Computed values

MgCdTe2 [P4/mmm] / GGA-PBEsol / D(E) averaged from about 0.2 eV below to about 0.2 eV above EF: 0.332 states/eV per atom / ⟨vF⟩: 4.144 10⁵ m/s / G_VRH: 25.17 GPa / VRH-averaged elastic modulus E: 65.31 GPa / C11: 84.61 GPa / C12: 44.46 GPa
AuPd4Sc [No. 216] / rev-vdW-DF2+U+SOC / D(E) averaged from about 0.2 eV below to about 0.2 eV above EF: 0.606 states/eV per atom
Br4Cl2K2Nb [No. 12], at 1.5 GPa / r²SCAN / D(E) averaged from about 0.2 eV below to about 0.2 eV above EF: 0.942 states/eV per atom
FeAl4 [I4/m] / WC / D(E) averaged from about 0.2 eV below to about 0.2 eV above EF: 0.520 states/eV per atom
LaPtSiSn [No. 63], on the lattice of LaPtGeSi / optB88-vdW / D(E) averaged from about 0.2 eV below to about 0.2 eV above EF: 0.341 states/eV per atom
BCaPt3 [No. 99] / AM05 / D(E) averaged from about 0.2 eV below to about 0.2 eV above EF: 0.336 states/eV per atom
Al3NbRu2 [No. 123], +2.25% shear strain between [001] and [100] / WC / D(E) averaged from about 0.2 eV below to about 0.2 eV above EF: 0.741 states/eV per atom / strain energy per atom: 2.748 meV per atom / shearing stress: 2.733 GPa
CuGaU [No. 194] / PBEsol+D3(BJ)-ATM / D(E) averaged from about 0.2 eV below to about 0.2 eV above EF: 1.267 states/eV per atom / spin polarization near EF: 43.55 % / maximum spin magnetic moment on a single atom: 1.875 μ_B
CoPt3Ni3 [Imm2] / HISS / D(E) averaged from about 0.2 eV below to about 0.2 eV above EF: 0.289 states/eV per atom / spin polarization near EF: -24.50 % / maximum spin magnetic moment on a single atom: 2.396 μ_B
Cr5Re2 [No. 139] / WC / D(E) averaged from about 0.2 eV below to about 0.2 eV above EF: 0.950 states/eV per atom
Os3Ge [P63/mmc] / GGA-PBEsol / D(E) averaged from about 0.2 eV below to about 0.2 eV above EF: 1.108 states/eV per atom
INpO [No. 129] / r2SCAN+D3(BJ) (remark: doubtful) / D(E) averaged from about 0.2 eV below to about 0.2 eV above EF: 1.014 states/eV per atom / spin polarization near EF: 100 %